Calculated properties

## amorphous HfO2 with 6.7 OH per nm², S atom (bonded to 2 H, and to Hf of the surface) of intact adsorbed H2S, coverage 0.84 per nm²
r2SCAN ΔSCF on r2SCAN+rVV10 geometries results
remark: not checked against measurements; one small patch, and a learned potential made the glass
shift in S 2p3/2 core ionisation energy relative to sulfur attached to 2 H in H2S gas: -1.40 eV
initial-state component of the S 2p3/2 binding energy shift with respect to S coordinated by 2 H atoms in gaseous H2S: 0.42 eV
S 2p3/2 core-level shift minus its initial-state part, relative to S bonded to 2 H in gas-phase H2S: -1.82 eV

## dried amorphous SiO2 surface with strained, exposed Si and a free OH density of 1.4 nm⁻², S atom (bonded to H and C, and to Si of the surface) of intact adsorbed MeSH, adsorbed at an areal density of 0.69/nm²
r2SCAN ΔSCF on r2SCAN+rVV10 geometries results
remark: not checked against measurements; one small patch, and a learned potential made the glass; the surface is metastable, as it has a lower form
core-level S 2p3/2 binding-energy shift (relative to S bonded to H and C in gaseous MeSH): 1.73 eV
initial-state part of the S 2p3/2 shift (relative to S bonded to H and C in gaseous MeSH): 2.87 eV
final-state (screening) part of the S 2p3/2 shift (relative to S bonded to H and C in gaseous MeSH): -1.14 eV

## Ru(0001), with a quarter layer of O in hcp hollows (2×2), S atom (bonded to C, and to 2 Ru of the surface) of intact adsorbed COS, coverage 0.99 per nm²
RPBE ΔSCF on r2SCAN+rVV10 geometries results
remark: not checked against measurements; partly dissociated, with a bond stretched by over 18%; at best metastable, as a reacted form is lower
S 2p3/2 BE shift (after adding the work function of the surface without adsorbates, reference: S attached to C in COS vapor): -3.47 eV

## (110) surface of molybdenum with a 2×1 superstructure of oxygen in threefold hollows at half-monolayer coverage, S atom (in C4H9S; bonded to C, and to 3 Mo of the surface) of reacted BuSH (split into C4H9S (on Mo) and H (on Mo)), adsorbed at an areal density of 0.89/nm²
RPBE ΔSCF on r2SCAN+rVV10 geometries results
remark: not checked against measurements; other products may be lower
core-level S 2p3/2 binding-energy shift (relative to S bonded to H and C in gaseous BuSH, after adding the adsorbate-free surface's work function): -1.77 eV

## clean RuAl(110) surface, S atom (bonded to C, and to Ru and Al of the surface) of intact adsorbed COS, adsorbed at an areal density of 1.00/nm²
r2SCAN ΔSCF on r2SCAN+rVV10 geometries results
remark: not checked against measurements; at best metastable, as a reacted form is lower
S 2p3/2 BE shift (after adding the work function of the surface without adsorbates, reference: S attached to C in COS vapor): -4.27 eV
S 2p3/2 initial-state shift vs. C-bound S in COS(g), adsorbate-free surface work function added: -0.06 eV
S 2p3/2 final-state shift (screening part only) vs. C-bonded S in COS(g), after adding the adsorbate-free surface work function: -4.21 eV

## unpassivated silicon (100) in the p(2×2) tilted-dimer structure, S atom (in FS; bonded to F, and to Si of the surface) of reacted SF4 (split into FS (on Si) and 3 × F (on Si)), adsorbed at an areal density of 0.85/nm²
PBEsol ΔSCF on r2SCAN+rVV10 geometries results
remark: not checked against measurements; other products may be lower; less sure, as electrons probably drifted into a level that the hole pulls down
shift in S 2p3/2 core ionisation energy relative to sulfur attached to 4 F in SF4 gas: -9.03 eV

## Ir(111) with one fcc-bound O atom per four top-layer Ir atoms (2×2 periodicity), S atom (bonded to C, and to Ir of the surface) of intact adsorbed COS, adsorbed at an areal density of 0.98/nm²
RPBE ΔSCF on r2SCAN+rVV10 geometries results
remark: not checked against measurements; at best metastable, as a reacted form is lower
S 2p3/2 BE shift (after adding the work function of the surface without adsorbates, reference: S attached to C in COS vapor): -3.81 eV

## bare, unpassivated amorphous Al2O3, S atom (bonded to 2 H, and to Al of the surface; donating an H bond to O) of intact adsorbed H2S, adsorbed at an areal density of 0.90/nm²
PBEsol ΔSCF on r2SCAN+rVV10 geometries results
remark: not checked against measurements; one small patch, and a learned potential made the glass; at best metastable, as a reacted form is lower
shift in S 2p3/2 core ionisation energy relative to sulfur attached to 2 H in H2S gas: 0.25 eV

## clean C54-TiSi2(001) slab, S atom (in F3S; bonded to 3 F, and to Si of the surface) of reacted SF6 (split into F3S (on Si) and 3 × F (on Ti)), adsorbed at an areal density of 0.64/nm²
PBEsol ΔSCF on r2SCAN+rVV10 geometries results
remark: not checked against measurements; the thin slab distorts; the surface is metastable, as it has a lower form; other products may be lower
E_B(S 2p3/2) + Φ(adsorbate-free surface) − E_B(S 2p3/2 of S bonded to 6 F in gas-phase SF6): -9.35 eV